First-principles data

CsNaAsH in P3m1 by PBEsol on HSE06 bands + spin-orbit coupling -> electron mobility at 300 K (mean over directions) 89.12 cm²/(V s), electron mobility at 300 K (in the basal plane) 106.1 cm²/(V s), electron mobility at 300 K (along c) 55.22 cm²/(V s)
Y6AlGaN2 in Fm-3m by r2SCAN -> density of states within about 0.4 eV of the Fermi level 0.374 states/eV per atom